When BaSi2 (barium silicide) in C2/m is calculated with PBEsol, the smallest separation between any barium atom and another atom is 3.377 angstrom.